First-principles data

## tetragonal Ag2SeF6 (P42/mnm, No. 136)
derived from HSE06, and from the study of self-trapping (r²SCAN, with the carrier's self-interaction removed), with any spin-orbit correction results
calculated band gap (including any spin-orbit correction) minus the self-trapped electron level depth: 1.06 eV

## monoclinic Sr2CaTeO6 (P21/c, No. 14)
derived from HSE06, and from the study of self-trapping (r²SCAN+rVV10, with the carrier's self-interaction removed), with any spin-orbit correction results
calculated band gap (including any spin-orbit correction) minus the self-trapped electron level depth: 3.12 eV

## monoclinic aluminium niobate
derived from HSE06, and from the study of self-trapping (r²SCAN, with the carrier's self-interaction removed), with any spin-orbit correction results
calculated band gap (including any spin-orbit correction) minus the self-trapped electron level depth: 3.92 eV

## rhombohedral magnesium zirconium trioxide (MgZrO3) (R3c, No. 161)
derived from HSE06, and from the study of self-trapping (r²SCAN, with the carrier's self-interaction removed), with any spin-orbit correction results
calculated band gap (including any spin-orbit correction) minus the self-trapped electron level depth: 5.17 eV